transition-state theory on rev-vdW-DF2//r²SCAN+rVV10 (no better than guessing on published processes) gives the initial uptake of RuO4 after the inhibitor diethyl sulfide (100 Pa; a layer with a one-molecule gap in each cell wherever it stays) on bare Cu(111) surface versus a methylated amorphous SiO2 surface used to model SiOCH, with 2.8 Si-CH3 and 1.4 OH per nm² (precursor at 10 Pa) (remark: this method missed its lab check on sticking probabilities; first steps on ideal surfaces, not a film's selectivity; one patch of a glass that a learned potential made; the slab may have a lower form; this approach missed its lab check on selectivity; uptake on Cu(111) is rough; uptake on SiOCH may be too low) a log10 of the uptake rate ratio of Cu(111) to SiOCH at 150 °C of 13.8, a log10 of the uptake rate ratio of Cu(111) to SiOCH at 250 °C of 11.9 and a log10 of the uptake rate ratio of Cu(111) to SiOCH at 350 °C of 10.6.